Computed values

According to PBEsol, V2ZnN (space group P6_3/mmc) (keeping the Ti2ZnN lattice) has a phonon resistivity ρph perpendicular to c at T = 300 K of 35.69 μΩ-cm, a c-axis resistivity due to electron-phonon scattering at 300 K of 38.29 μΩ-cm, an EPC constant λ of 0.377 and an electron mean free path at 300 K of 4.043 nm.
According to DD-r2SCANH, wurtzite zinc(II) oxide (space group P6_3mc) ((11-20) in-plane biaxial strain of +0.8%) has a theoretical direct band gap of 2.712 eV. Experimentally, unstrained ZnO (P63mc) has a band gap of 3.2 eV (bulk).